With r2SCAN+rVV10, we obtain for CaSeO3·6H2O in R3 an electron eff. mass (ab plane) of 5.7 mₑ and an electron mass parallel to the c-axis of 1.9 mₑ. Calculations on Sn2Ni2SrO7 in I4/mmm with r2SCAN+U yield an electron eff. mass (ab plane) of 0.29 mₑ and an electron mass parallel to the c-axis of 0.39 mₑ. With r2SCAN+U, we obtain for NiMgBaF6 in P-31c an electron eff. mass (ab plane) of 26 mₑ. Calculations on Mo3SeBr7 in P3m1 with r2SCAN+U+rVV10 yield an electron eff. mass (ab plane) of 0.87 mₑ and an electron mass parallel to the c-axis of 6.0 mₑ. Calculations on TaPuO4 in P2/c with r2SCAN yield an effective electron mass at 16° to the [101] direction of 5.2 mₑ, an effective electron mass at 18° to the [10−1] direction of 18 mₑ and an electron effective mass along the b axis of 38 mₑ. Calculations on CuBF5 in C2/c with r2SCAN yield a me* (17° from [001]) of 11 mₑ, an electron effective mass along the b axis of 19 mₑ and a CB effective mass me* at 17° from the a* direction of 34 mₑ. Calculations on Pr3Mn2Sb3O14 in R-3m with r2SCAN+U yield an electron eff. mass (ab plane) of 0.40 mₑ and an electron mass parallel to the c-axis of 0.45 mₑ. With r2SCAN, we obtain for KBS3 in P21/c a me* (3° from [001]) of 1.8 mₑ, a CB effective mass me* at 3° from the a* direction of 4.2 mₑ and an electron effective mass along the b axis of 4.5 mₑ. With r2SCAN, we obtain for NaZnF3 in Pnma an electron mass parallel to the a-axis of 0.50 mₑ, an electron effective mass along the b axis of 0.50 mₑ and an electron mass parallel to the c-axis of 0.51 mₑ. With r2SCAN+rVV10, we obtain for C28H46Li2N4 in P-1 an effective electron mass at 4° to the [110] direction of 16 mₑ. With r2SCAN, we obtain for BaTl2P4O12 in I-4 an electron eff. mass (ab plane) of 3.4 mₑ and an electron mass parallel to the c-axis of 0.84 mₑ. With r2SCAN, we obtain for BaCF in C2/m an effective mass of electrons at an angle of 6° to the crystallographic a axis of 0.60 mₑ, an electron effective mass along the b axis of 1.2 mₑ and an electron effective mass at 6° from the normal to the ab plane of 1.3 mₑ.